DFT results

compound & space group & system & theory & remark & m$_e$* [m_e] \\
\hline
Na2PdC2 & P-3m1 & +1% biaxial strain in the (0001) plane & GLLB-SC & - & 0.31 \\
Cu2InScO4 & P-31m & - & PBEsol & - & 0.62 \\
MoWO$_6$ & - & 2D sheet & PBEsol & - & 0.52 \\
Zr$_2$FeCuO$_6$ & R3 & - & LDA+U & doubtful & 6.15 \\
ScGa2Y3N6 & C2/m & - & r2SCAN & doubtful & 0.37 \\
ScGe$_2$SbS$_5$ & P3m1 & - & LDA & - & 0.75 \\
Al$_4$TeSe$_2$S & P3m1 & - & PBE+D3 & - & 0.65 \\
GaAl2B2As5 & Imm2 & - & LDA & - & 0.36 \\